Simulation summary

r2SCAN meta-GGA predicts that an Al vacancy near the Si<sub>3</sub>N<sub>4</sub>/Al<sub>0.25</sub>Ga<sub>0.75</sub>N interface, polar faces of Al<sub>0.25</sub>Ga<sub>0.75</sub>N (Al<sub>0.25</sub>Ga<sub>0.75</sub>N side of interface 1 (metal face (0001), against Si<sub>3</sub>N<sub>4</sub>), 5.8 Å deep, coordinated by 4 N) (remark: one site in one model; a broken-symmetry spin state; the same calculation in HSE06 missed its lab check) has an effective Hubbard correlation energy U of the defect at charge 0 of 1.72 eV.